r2SCAN+rVV10//rev-vdW-DF2 gives the reaction CHCHCCHCHCHCCH* + O* → CHCHCCHCHCHCC* + OH* on the Rh(100) surface (remark: the same calculation in rev-vdW-DF2 missed its lab check) an activation barrier from the separately adsorbed reactants of 1.36 eV.

r2SCAN+rVV10//rev-vdW-DF2 predicts that the reaction CH$_{3}$C(O)$_{2}$CHC(CH$_{3}$)O* + O* → CH$_{3}$C(O)$_{2}$CHC(CH$_{2}$)O* + OH* on the Ir(100) surface (remark: the same calculation in rev-vdW-DF2 missed its lab check) has an activation barrier from the separately adsorbed reactants of 0.98 eV.